Simulation summary

- T2-MgAl₂C₂: GLLB-SC calculated band gap 3.17 eV
- PbGe (R-3m, rhombohedral), (11-20) face, 6.9 Å thick: LDA calculated band gap 0.00 eV
- Ti₂CSi (Pmn2₁, orthorhombic), (100) face, 6.0 Å thick: PBE calculated band gap 0.00 eV
- MgZnO2 (Cm): PBE calculated band gap 2.02 eV; vs measured: Mg0.5Zn0.5O (alloy): band gap 4.5 eV (film)
- Sr₂OS (R-3m, rhombohedral), (11-20) face, 5.9 Å thick: HSE06@PBE calculated band gap 2.53 eV
- Lu₂GaAlO₆ (C2/m, monoclinic): HSE06@PBE calculated band gap 5.14 eV
- KRbH2 (P4/mmm): GW (G0W0@PBE) calculated band gap 5.08 eV
- Cs₂ClI (R-3m, rhombohedral): SCAN calculated band gap 4.68 eV
- ZnSn₂O₅ (Cmcm, orthorhombic): LAK calculated band gap 1.53 eV
- RuCoAl₂ (P4/mmm, tetragonal), (110) face, 10.3 Å thick: LDA calculated band gap 0.00 eV
- K₂Ag₄Cl₄IBr (Pm, monoclinic): HSE06@PBE calculated band gap 3.21 eV
- Ti3GaAl2, (001) film, about 14 Å thick ({101} on the underlying tetragonal axes), with Sn for the outermost Al: rSCAN calculated band gap 0.00 eV